PtPd2Zn in No. 47, constrained to the PtPd2Al lattice
functional: r²SCAN
density of states within about 0.4 eV of the Fermi level: 0.789 states/eV per atom

AlB5N6 in No. 156
functional: HSE06
theoretical band gap: 4.87 eV

CrPt2 in No. 71
functional: r²SCAN
remark: not the ground state; doubtful
density: 17.55 g/cm³
mean distance to the nearest neighbour: 2.643 Å
lattice constant a: 2.696 Å
lattice constant b: 3.783 Å
lattice constant c: 8.203 Å
mean distance from the Cr site to its 12 nearest neighbours: 2.693 Å

TiRuNiAl in No. 216, constrained to the HfRuNiAl lattice
functional: HSE06
remark: doubtful
lowest optical phonon at the zone centre (negative if imaginary): 181.4 cm⁻¹

Rb2OsO2F4 in No. 12, +2.25% [010]/[100] shear strain
functional: PBEsol
lowest optical phonon at the zone centre (negative if imaginary): 62.55 cm⁻¹

TaNbWSi6 in No. 42
functional: PBEsol
elastic Debye temperature: 608.4 K

V2PtSi2 in No. 71, constrained to the V2NiSi2 lattice
functional: HSE06
lowest optical phonon at the zone centre (negative if imaginary): 68.60 cm⁻¹

ScGa5N6 in No. 156
functional: PBEsol
elastic Debye temperature: 549.1 K